First-principles data

At the r2SCAN+rVV10 level, La₂CrCoO₆ (#148) shows an atomic volume of 11.7 A^3/atom. According to PBEsol, CsRbCaFI₃ (#44) has a calculated bandgap energy of 3.50 eV. According to r²SCAN, CdHg₃Te₄ (#160) (at 1.5 GPa) has a relative volume change of -3.357 %. At the r²SCAN level, LaIrAs (I41md) (+2% biaxial strain in the (100) plane) shows a unit-cell parameter c of 15.23 Å, a crystal density of 9.984 g/cm3, an average distance from each atom to its closest neighbor of 2.723 Å, a shortest center-to-vertex distance in the As coordination polyhedron of 2.455 Å, a longest As bond length in the first coordination shell of 2.513 Å and a strain perpendicular to the (100) plane of -2.317 %. At the HSE06 level, Sb₄AlNAs₄ (#82) (+1% uniaxial strain along [110]) (remark: doubtful) shows a calculated bandgap energy of 0.31 eV. According to PBEsol, Cd₃AlGa₂Sb₃Te₃ (#8) has a Hill-averaged shear modulus GH of 21.29 GPa, a modulus of elasticity (Hill average) of 55.36 GPa, a maximum phonon frequency at Γ (simulation cell) of 292.1 1/cm, an energy of mixing ΔE_mix (reference states: CdAlSbTe and CdGaSbTe, both in space group R3m) of 1.066 meV atom⁻¹, a Poisson's ratio (Voigt–Reuss–Hill average) of 0.300 and an isotropic aggregate VP of 3.666 km/s. According to CHGNet 0.3.0 (machine-learned potential), RbNiSbF6 (P3) (remark: without LO-TO splitting) has a maximum zone-center phonon frequency (no LO-TO splitting) of 442 1/cm. At the HSE03 level, NbO (Pm-3m) shows a calculated bandgap energy of 0.00 eV. As measured, NbO (Pm-3m) has a band gap of 0 eV (NaCl type, a metal, no gap). At the rVV10 level, Au₂Ag₃ (#166) shows a calculated bandgap energy of 0.00 eV. At the PBEsol+D3(BJ) level, LiGaC (#216) shows a conduction-band effective mass of 0.29 m_0. According to optB88-vdW, AlAsGeSe (#156) has a directionally averaged hole effective mass (harmonic mean) of 0.276 m_0, a Hill-averaged shear modulus GH of 19.69 GPa, a modulus of elasticity (Hill average) of 49.03 GPa, an elastic stiffness constant C11 of 103.1 GPa and an elastic stiffness constant C12 of 23.05 GPa. According to PET-OMat-S (machine-learned potential), LaRu₂GeSi (#107) has an elastic stiffness constant C44 of 64.78 GPa, a Poisson's ratio (Voigt–Reuss–Hill average) of 0.264, an isotropic aggregate VP of 5.141 km/s, a polycrystalline transverse sound velocity of 2.913 km/s and a Debye temperature ΘD from the average sound velocity of 364.7 K.